Calculations on a thin (010)-oriented layer of AlNiPt$_{2}$Co$_{2}$ (thickness t ≈ 7 Å (ordered-cell indices), Ru substitution at the outermost Al sites) with DFT (r2SCAN) yield a net magnetic moment μ of 1.06 μB per atom.
With DFT-PBEsol, we obtain for TiPt5 [Cmmm] an elastic Debye temperature θ$_{D}$ of 319.0 K.
With hybrid DFT (HSE06), we obtain for the (11-20) face of HfScP$_{2}$ [R-3m] (12.9 Å thick film) an E$_{vac}$ − E$_{F}$ of 3.78 eV.
Calculations on Sn$_{4}$RhIr$_{2}$ [P1] with DFT-PBEsol yield a DOS near E$_{F}$ (about ±0.4 eV) of 0.551 states/eV per atom and a mixing energy relative to Rh$_{3}$Sn$_{4}$ and Ir$_{3}$Sn$_{4}$ in the C2/m structure of -2.825 meV per atom.
Calculations on the (11-20) surface of Ta2BP [P63/mmc] (5.0 Å film) with DFT (r2SCAN) yield a mean nearest-neighbour (NN) spacing of 2.264 Å, a film thickness measured between the outermost atomic centers of 3.639 Å and a minimum atomic pair distance r$_{min}$ of 2.147 Å.
With DFT (r2SCAN), we obtain for the (11-20) face of NiCoFe$_{2}$ [R3m] (4.9 Å thick film) (remark: doubtful: the cells may differ in a second way, such as a distortion that only some of them made, so their differences needn't come from the stated change) a γ$_{surf}$ of 2.34 J/m^2.
With PET-OMAD-S (machine-learned potential), we obtain for Zn$_{3}$Pt$_{3}$Sc$_{2}$Zr [Amm2] an isotropic shear modulus μ (Hill approximation) of 39.90 GPa, a polycrystalline Young's modulus (Hill) of 108.7 GPa, a highest phonon frequency at q = 0 for the cell used in the calculation of 235.7 1/cm, a mixing energy relative to ScPtZn and ZrPtZn in the P-62m structure of 2.188 meV per atom, a Poisson's ratio ν$_{H}$ in the Hill approximation of 0.362 and a polycrystalline longitudinal elastic wave velocity v$_{l}$ of 4.189 km s⁻¹.
Calculations on AuAsTe4 [C2/m] with DFT (r2SCAN) yield a formation enthalpy of 0.02 eV per atom.
Calculations on the (100) face of InAgAu$_{2}$ [I-4m2] (10.2 Å thick film) with MGGAC (remark: doubtful) yield a DOS near E$_{F}$ (about ±0.2 eV) of 0.283 states/eV per atom.
Calculations on the (100) face of ZrMn$_{2}$Ge$_{2}$ [I4/mmm] (7.5 Å thick film) with PET-OMat-S (machine-learned potential) yield a γ$_{surf}$ of 1.79 J/m^2.
Calculations on the (110) surface of RuPt5Pd4 [P4/mmm] (5.8 Å film) with DFT (r2SCAN) yield a DOS near E$_{F}$ (about ±0.2 eV) of 1.522 states/eV per atom.
Calculations on As substituting for Sb in Ti2FePtSb2 [Fdd2] (1 in 8) with DFT (LDA) yield a calculated largest energy gap near the Fermi level of 0.756 eV and a calculated highest occupied to lowest unoccupied eigenvalue gap of 0.756 eV.